Zr₂N₂Te (P-3m1)
functional: hybrid DFT (HSE06)
formation energy: -1.6 eV per atom